DFT results

| Formula | Symmetry | Theory | Result |
|---|---|---|---|
| Al<sub>2</sub>Ga<sub>2</sub>GeO<sub>8</sub> | C2/m, no. 12 | HSE06@PBE | theoretical E<sub>g</sub> 5.0 eV |
| AlGaMn<sub>4</sub>B<sub>4</sub> | Cmmm, no. 65 | MACE-MPA-0 (machine-learned potential) | Voigt–Reuss–Hill shear modulus 127.9 GPa; aggregate Young's modulus Y (VRH) 319.1 GPa |